Within r2SCAN, an O atom (bonded to 2 In and 1 Zn; 2.67 Å from the defect) at interstitial H (charge -1; as a hydroxyl; nearest metals Zn at 2.6 Å, In at 2.7 Å, Ga at 2.7 Å, Zn at 2.8 Å and Ga at 2.9 Å) in reduced-density amorphous InGaZnO₄ (ρ = 4.75 g cm⁻³) (remark: not checked against measurements; a learned potential made the glass; metals trap two of the electrons, and in HSE06 such forms are almost never as stable as charge +1; includes a lasting rearrangement of the glass; without the cell's charged background, about 0.2 eV higher per unit of positive charge; with the core hole its sign may differ) is found to have an initial-state O 1s binding-energy shift (relative to its element's mean in the defect-free film) of -0.52 eV and an initial-state O 1s binding-energy shift (relative to the same atom without the defect) of -0.10 eV.